Calculated properties

According to GGA-PBEsol, non-polar orthorhombic HfO<sub>2</sub> (space group Pbcn) doped with 3.12 cat.% C (fully relaxed Hf<sub>31</sub>CO<sub>64</sub> supercell, one special quasi-random structure) (remark: not checked against measurements) has a shortest axis of the pseudocubic unit cell of 4.887 angstrom, an intermediate pseudocubic lattice parameter of 5.200 angstrom and a max(a<sub>pc</sub>, b<sub>pc</sub>, c<sub>pc</sub>) of 5.726 angstrom. According to r²SCAN, the P21/c monoclinic phase of Hf<sub>0.5</sub>Zr<sub>0.5</sub>O<sub>2</sub> with Y dopants at 6.25% of cation sites and charge-neutralizing O vacancies at 1.56% of sites (-1% biaxial strain relative to the polar phase's (001) plane, lowest-energy orientation for this phase, one Hf<sub>15</sub>Zr<sub>15</sub>Y<sub>2</sub>O<sub>63</sub> SQS cell) (remark: not checked against measurements) has a shortest axis of the pseudocubic unit cell of 5.016 angstrom, an intermediate pseudocubic lattice parameter of 5.225 angstrom and a max(a<sub>pc</sub>, b<sub>pc</sub>, c<sub>pc</sub>) of 5.367 angstrom. At the r²SCAN level, tetragonal P42/nmc HfO<sub>2</sub> with Mg substituting 6.25% of the cation sites and charge-compensating vacancies on 3.12% of the O sites (fully relaxed Hf<sub>30</sub>Mg<sub>2</sub>O<sub>62</sub> supercell, one special quasi-random structure) (remark: not checked against measurements; the tetragonal cell is distorted, and is tetragonal only on average) shows a shortest axis of the pseudocubic unit cell of 5.073 angstrom, an intermediate pseudocubic lattice parameter of 5.073 angstrom and a max(a<sub>pc</sub>, b<sub>pc</sub>, c<sub>pc</sub>) of 5.154 angstrom. At the GGA-PBEsol level, non-polar orthorhombic (Pbcn) HfO2 with uncompensated vacancies on 4.69% of the O sites (Hf<sub>32</sub>O<sub>61</sub> cell at its equilibrium lattice parameters) (remark: not checked against measurements) shows a shortest axis of the pseudocubic unit cell of 4.937 angstrom, an intermediate pseudocubic lattice parameter of 5.161 angstrom and a max(a<sub>pc</sub>, b<sub>pc</sub>, c<sub>pc</sub>) of 5.639 angstrom. At the LDA level, polar orthorhombic (Pca21) HfO2 with Ce on 6.25% of the cation sites (clamped to the polar phase's (111) plane at +2% biaxial strain, in its own lowest orientation, one quasi-random Hf30Ce2O64 cell) (remark: not checked against measurements) shows a shortest axis of the pseudocubic unit cell of 5.051 angstrom, an intermediate pseudocubic lattice parameter of 5.061 angstrom and a max(a<sub>pc</sub>, b<sub>pc</sub>, c<sub>pc</sub>) of 5.243 angstrom. According to r2SCAN+rVV10, Y-doped antipolar orthorhombic Pbca ZrO<sub>2</sub> with 6.25% Y on the cation sites and 1.56% charge-compensating O vacancies on the O sites (0% biaxial strain relative to the polar phase's (111) plane, lowest-energy orientation for this phase, one Zr<sub>30</sub>Y<sub>2</sub>O<sub>63</sub> SQS cell) (remark: not checked against measurements) has a shortest axis of the pseudocubic unit cell of 5.055 angstrom, an intermediate pseudocubic lattice parameter of 5.115 angstrom and a max(a<sub>pc</sub>, b<sub>pc</sub>, c<sub>pc</sub>) of 5.271 angstrom. At the r²SCAN level, Sc/V co-substituted ZrO<sub>2</sub> (monoclinic, P21/c) with cation fractions of 9.38% and 9.38%, respectively (fully relaxed Zr<sub>26</sub>Sc<sub>3</sub>V<sub>3</sub>O<sub>64</sub> supercell, one special quasi-random structure) (remark: not checked against measurements) shows a shortest axis of the pseudocubic unit cell of 5.121 angstrom, an intermediate pseudocubic lattice parameter of 5.152 angstrom and a max(a<sub>pc</sub>, b<sub>pc</sub>, c<sub>pc</sub>) of 5.365 angstrom. At the HSE06 level, tetragonal (P42/nmc) ZrO2 with Gd on 3.12% of the cation sites, Ga on 3.12% of the cation sites and compensating vacancies on 1.56% of the O sites (stress-free, one quasi-random Zr30GdGaO63 cell) (remark: not checked against measurements) shows a shortest axis of the pseudocubic unit cell of 5.083 angstrom, an intermediate pseudocubic lattice parameter of 5.086 angstrom and a max(a<sub>pc</sub>, b<sub>pc</sub>, c<sub>pc</sub>) of 5.194 angstrom. According to r2SCAN+rVV10, Ta/N co-doped HfO<sub>2</sub> (antipolar o-phase, Pbca, 3.12% Ta on cation sites, 1.56% N on anion sites) (fully relaxed Hf<sub>31</sub>TaO<sub>63</sub>N supercell, one special quasi-random structure) (remark: not checked against measurements) has a shortest axis of the pseudocubic unit cell of 4.988 angstrom, an intermediate pseudocubic lattice parameter of 5.047 angstrom and a max(a<sub>pc</sub>, b<sub>pc</sub>, c<sub>pc</sub>) of 5.216 angstrom. At the r2SCAN+rVV10 level, Pbca ZrO<sub>2</sub> doped with 3.12% Si on the cation sublattice plus 3.12% uncompensated vacancies on the O sublattice (fully relaxed Zr<sub>31</sub>SiO<sub>62</sub> supercell, one special quasi-random structure) (remark: not checked against measurements) shows a shortest axis of the pseudocubic unit cell of 5.017 angstrom, an intermediate pseudocubic lattice parameter of 5.091 angstrom and a max(a<sub>pc</sub>, b<sub>pc</sub>, c<sub>pc</sub>) of 5.263 angstrom. According to r²SCAN, tetragonal (P42/nmc) ZrO2 with La on 3.12% of the cation sites and Ta on 3.12% of the cation sites (stress-free, one quasi-random Zr30LaTaO64 cell) (remark: not checked against measurements) has a shortest axis of the pseudocubic unit cell of 5.106 angstrom, an intermediate pseudocubic lattice parameter of 5.111 angstrom and a max(a<sub>pc</sub>, b<sub>pc</sub>, c<sub>pc</sub>) of 5.257 angstrom. According to LDA, the polar Pca2₁ phase of Hf<sub>0.5</sub>Zr<sub>0.5</sub>O<sub>2</sub> with 6.25 cat.% Si (0% biaxial strain relative to the polar phase's (111) plane, lowest-energy orientation for this phase, one Hf<sub>15</sub>Zr<sub>15</sub>Si<sub>2</sub>O<sub>64</sub> SQS cell) (remark: not checked against measurements) has a shortest axis of the pseudocubic unit cell of 4.981 angstrom, an intermediate pseudocubic lattice parameter of 4.987 angstrom and a max(a<sub>pc</sub>, b<sub>pc</sub>, c<sub>pc</sub>) of 5.216 angstrom. According to r²SCAN, tetragonal (P42/nmc) Hf0.5Zr0.5O2 with Gd on 6.25% of the cation sites, Sc on 6.25% of the cation sites and compensating vacancies on 3.12% of the O sites (stress-free, one quasi-random Hf14Zr14Gd2Sc2O62 cell) (remark: not checked against measurements) has a shortest axis of the pseudocubic unit cell of 5.104 angstrom, an intermediate pseudocubic lattice parameter of 5.104 angstrom and a max(a<sub>pc</sub>, b<sub>pc</sub>, c<sub>pc</sub>) of 5.172 angstrom. At the LDA level, monoclinic (P21/c) ZrO2 (clamped to the polar phase's (001) plane at +2% biaxial strain, in its own lowest orientation) (remark: not checked against measurements) shows a shortest axis of the pseudocubic unit cell of 5.109 angstrom, an intermediate pseudocubic lattice parameter of 5.117 angstrom and a max(a<sub>pc</sub>, b<sub>pc</sub>, c<sub>pc</sub>) of 5.318 angstrom. At the r2SCAN+rVV10 level, tetragonal (P42/nmc) HfO2 (clamped to the polar phase's (011) plane at -3% biaxial strain, in its own lowest orientation) (remark: not checked against measurements; the tetragonal cell is distorted, and is tetragonal only on average) shows a shortest axis of the pseudocubic unit cell of 5.074 angstrom, an intermediate pseudocubic lattice parameter of 5.116 angstrom and a max(a<sub>pc</sub>, b<sub>pc</sub>, c<sub>pc</sub>) of 5.363 angstrom. At the r²SCAN level, monoclinic (P21/c) ZrO2 with Sc on 6.25% of the cation sites, compensating vacancies on 1.56% of the O sites and uncompensated vacancies on 1.56% of the O sites (stress-free, one quasi-random Zr30Sc2O62 cell) (remark: not checked against measurements) shows a shortest axis of the pseudocubic unit cell of 5.157 angstrom, an intermediate pseudocubic lattice parameter of 5.214 angstrom and a max(a<sub>pc</sub>, b<sub>pc</sub>, c<sub>pc</sub>) of 5.323 angstrom.